First-principles data

Within PBEsol, KNaMn₂Fe₂As₄ (space group Cmm2) is found to have an average nearest-neighbor distance around Na (CN = 20) of 3.574 angstrom.